compound  case  theory  remark  absolute value of the defect energy difference between the two domains [eV]
Al on the Zr sublattice paired with a missing O atom at the 180° ferroelectric domain wall on (100) in polar orthorhombic (Pca2₁) ZrO2  with the tetragonal pattern reversed and the polar layers in register, charge +1, defect at (0, 0, 0) and (0.25, -0.25, 0.25) of the non-polar parent's cell, 3-fold O site, one defect per 51 Å² of wall  LDA on r2SCAN+rVV10 geometries  not checked against measurements; the defect changes its form as the wall passes; uncorrected for its images' field, which can attract the wall  0.015
Al in place of Hf paired with a vacancy of O at the 180° domain wall on (010) in polar orthorhombic (Pca21) HfO2  with the tetragonal pattern kept and the polar layers in register, charge +1, defect at (0, 0, 0) and (-0.25, -0.25, 0.25) of the non-polar parent's cell, 3-fold O site, one defect per 53 Å² of wall  r2SCAN on r2SCAN+rVV10 geometries  not checked against measurements; uncorrected for its images' field, which can attract the wall  0.141
Ta in place of Hf paired with N in place of O at the 180° domain wall on (010) in polar orthorhombic (Pca21) Hf0.5Zr0.5O2  with the tetragonal pattern kept and the polar layers in register, cations ordered in planes that alternate along c, charge 0, defect at (0, 0, 0) and (0.25, -0.25, 0.25) of the non-polar parent's cell, 3-fold O site, one defect per 53 Å² of wall  HSE06 on r2SCAN+rVV10 geometries  not checked against measurements  0.411
substitutional Si_Hf defect at the (100) 180° domain wall of Pca2_1 Hf0.5Zr0.5O2  with the tetragonal pattern kept and the polar layers in register, cations ordered in planes that alternate along c, charge 0, defect at (0, 0, 0) of the non-polar parent's cell, one defect per 51 Å² of wall  HSE06 on r2SCAN+rVV10 geometries  not checked against measurements; the defect partly reverses its neighbours  0.008
a vacancy of O at the 180° domain wall on (100) in polar orthorhombic (Pca21) ZrO2  with the tetragonal pattern reversed and the polar layers in register, charge +2, defect at (0.25, 0.25, 0.25) of the non-polar parent's cell, 4-fold O site, one defect per 51 Å² of wall  LDA on r2SCAN+rVV10 geometries  not checked against measurements; uncorrected for its images' field, which can attract the wall  0.013
substitutional N_O defect at the (010) 180° domain wall of Pca2_1 Hf0.5Zr0.5O2  with the tetragonal pattern kept and the polar layers in register, cations ordered in planes that alternate along c, charge -1, defect at (0.25, 0.75, 0.25) of the non-polar parent's cell, 3-fold O site, one defect per 53 Å² of wall  LDA on r2SCAN+rVV10 geometries  not checked against measurements; uncorrected for its images' field, which can attract the wall  0.022
Y in place of Zr paired with a vacancy of O at the 180° domain wall on (010) in polar orthorhombic (Pca21) ZrO2  with the tetragonal pattern kept and the polar layers in register, charge +1, defect at (0, 0, 0) and (0.25, -0.25, -0.25) of the non-polar parent's cell, 3-fold O site, one defect per 54 Å² of wall  LDA on r2SCAN+rVV10 geometries  not checked against measurements; uncorrected for its images' field, which can attract the wall; the defect changes its form as the wall passes  0.011
La in place of Hf paired with a vacancy of O at the 180° domain wall on (010) in polar orthorhombic (Pca21) HfO2  with the tetragonal pattern kept and the polar layers in register, charge +1, defect at (0, 0, 0) and (0.25, -0.25, -0.25) of the non-polar parent's cell, 3-fold O site, one defect per 53 Å² of wall  r2SCAN+rVV10  not checked against measurements; the defect's form is only metastable; uncorrected for its images' field, which can attract the wall; the defect changes its form as the wall passes  0.497
Y in place of Hf paired with a vacancy of O at the 180° domain wall on (100) in polar orthorhombic (Pca21) HfO2  with the tetragonal pattern kept and the polar layers in register, charge +1, defect at (0, 0, 0) and (0.25, -0.25, 0.25) of the non-polar parent's cell, 3-fold O site, one defect per 51 Å² of wall  LDA on r2SCAN+rVV10 geometries  not checked against measurements; the defect changes its form as the wall passes; uncorrected for its images' field, which can attract the wall  0.169
Hf-site Gd at the (011) head-to-tail 90° domain boundary in ferroelectric Pca21 HfO2  a twin that exchanges b and c, by the operation (a,c,b), charge -1, defect at (0.5, 0.5, 0) of the non-polar parent's cell, one defect per 74 Å² of wall  PBEsol on r2SCAN+rVV10 geometries  not checked against measurements; the two domains differ here, though by symmetry they shouldn't; the periodic cell distorts the wall's potential step; uncorrected for its images' field, which can attract the wall  0.031
vacant O site at the 180° domain wall lying in the (100) plane of the polar o-phase (Pca2₁) of HfO2  with the tetragonal pattern reversed and the polar layers in register, charge +2, defect at (0.25, 0.75, 0.25) of the non-polar parent's cell, 3-fold O site, one defect per 51 Å² of wall  PBEsol on r2SCAN+rVV10 geometries  not checked against measurements; uncorrected for its images' field, which can attract the wall  0.001
H⁺ attached to O at the 180° (010) DW in polar o-phase HfO2 (Pca2_1)  with the tetragonal pattern reversed and the polar layers in register, which is locally Pbca, charge +1, defect at (0.25, 0.25, 0.25) of the non-polar parent's cell, 4-fold O site, one defect per 53 Å² of wall  HSE06 on r2SCAN+rVV10 geometries  not checked against measurements; the proton changes its anion as the wall passes; uncorrected for its images' field, which can attract the wall  0.000
Al in place of Hf at the 180° domain wall on (010) in polar orthorhombic (Pca21) Hf0.5Zr0.5O2  with the tetragonal pattern kept and the polar layers in register, cations ordered in planes that alternate along c, at -2% biaxial strain across the polar axis, charge -1, defect at (0, 0, 0) of the non-polar parent's cell, one defect per 53 Å² of wall  r2SCAN+rVV10  not checked against measurements; the periodic cell distorts the wall's potential step; uncorrected for its images' field, which can attract the wall  0.014
Hf-site Si at the (011) head-to-tail 90° domain boundary in ferroelectric Pca21 HfO2  a twin that exchanges b and c, by the operation (a,c,b), charge 0, defect at (0.5, 0.5, 0) of the non-polar parent's cell, one defect per 74 Å² of wall  r2SCAN on r2SCAN+rVV10 geometries  not checked against measurements  0.007
Hf-site Y at the (011) head-to-tail 90° domain boundary in ferroelectric Pca21 Hf0.5Zr0.5O2  a twin that exchanges b and c, by the operation (a,c,b), cations ordered in planes that alternate along a, charge -1, defect at (0, 0, 0) of the non-polar parent's cell, one defect per 75 Å² of wall  r2SCAN on r2SCAN+rVV10 geometries  not checked against measurements; the periodic cell distorts the wall's potential step; uncorrected for its images' field, which can attract the wall  0.000
substitutional Zr_Hf defect at the (100) 180° domain wall of Pca2_1 HfO2  with the tetragonal pattern kept and the polar layers in register, charge 0, defect at (0, 0, 0) of the non-polar parent's cell, one defect per 51 Å² of wall  LDA on r2SCAN+rVV10 geometries  not checked against measurements  0.000
substitutional Sc_Zr defect at the (010) 180° domain wall of Pca2_1 ZrO2  with the tetragonal pattern kept and the polar layers in register, charge -1, defect at (0, 0, 0) of the non-polar parent's cell, one defect per 54 Å² of wall  PBEsol on r2SCAN+rVV10 geometries  not checked against measurements; uncorrected for its images' field, which can attract the wall  0.000
substitutional N_O defect at the (010) 180° domain wall of Pca2_1 HfO2  with the tetragonal pattern kept and the polar layers in register, charge -1, defect at (0.25, 0.75, 0.25) of the non-polar parent's cell, 3-fold O site, one defect per 53 Å² of wall  LDA on r2SCAN+rVV10 geometries  not checked against measurements; uncorrected for its images' field, which can attract the wall  0.000
a vacancy of O at the 180° domain wall on (010) in polar orthorhombic (Pca21) Hf0.5Zr0.5O2  with the tetragonal pattern kept and the polar layers in register, cations ordered in planes that alternate along c, at +1% biaxial strain across the polar axis, charge +2, defect at (0.25, 0.75, 0.25) of the non-polar parent's cell, 3-fold O site, one defect per 53 Å² of wall  r2SCAN+rVV10  not checked against measurements; the periodic cell distorts the wall's potential step; uncorrected for its images' field, which can attract the wall  0.016
Mn_Ti–V_O defect complex at the 180° (100) domain wall in tetragonal PbTiO3  with a and b clamped to SrTiO3, charge 0, defect at (0.5, 0.5, 0.5) and (0.5, 0.5, 0) of the non-polar parent's cell, one defect per 65 Å² of wall  HSE06 on r2SCAN+rVV10 geometries  not checked against measurements; the defect partly reverses its neighbours  0.304
La on the Hf sublattice paired with a missing O atom at the 180° ferroelectric domain wall on (100) in polar orthorhombic (Pca2₁) Hf0.5Zr0.5O2  with the tetragonal pattern reversed and the polar layers in register, cations ordered in planes that alternate along c, charge +1, defect at (0, 0, 0) and (0.25, -0.25, 0.25) of the non-polar parent's cell, 3-fold O site, one defect per 51 Å² of wall  HSE06 on r2SCAN+rVV10 geometries  not checked against measurements; the defect changes its form as the wall passes; the defect's form is only metastable; uncorrected for its images' field, which can attract the wall  0.009
P_N substitutional defect at the 180° DW on (21-30) in wz-AlN  an IDB* with a kink every 2½ cells, whose step moves those kinks, charge 0, one defect per 82 Å² of wall  r2SCAN+rVV10  not checked against measurements  0.000
substitutional Ge_Zr defect at the (010) 180° domain wall of Pca2_1 ZrO2  with the tetragonal pattern kept and the polar layers in register, charge 0, defect at (0, 0, 0) of the non-polar parent's cell, one defect per 54 Å² of wall  r2SCAN on r2SCAN+rVV10 geometries  not checked against measurements  0.000
substitutional Sr_Hf defect at the (010) 180° domain wall of Pca2_1 Hf0.5Zr0.5O2  with the tetragonal pattern kept and the polar layers in register, cations ordered in planes that alternate along c, charge -2, defect at (0, 0, 0) of the non-polar parent's cell, one defect per 53 Å² of wall  r2SCAN+rVV10  not checked against measurements; uncorrected for its images' field, which can attract the wall  0.000